DFT results

r²SCAN+rVV10 predicts that Si2Cl6 on the hydroxylated (0001) surface of hexagonal La2O3 carrying 10.0 OH groups per nm² (0.83 intact molecules per nm²) (remark: one of several forms of this termination; the surface is metastable, as it has a lower form; at best metastable, as a reacted form is lower in r2SCAN+rVV10; a bond of the surface opens) has a shortest bond from adsorbate Cl to surface La of 3.08 Å, a shortest bond from adsorbate Si to surface O of 1.60 Å, a shortest hydrogen bond (O-H···Cl, from the surface's H to the acceptor) of 2.22 Å, a largest change in Si-Cl bond length on adsorption of 0.338 Å and a largest change in Si-Si bond length on adsorption of 0.043 Å.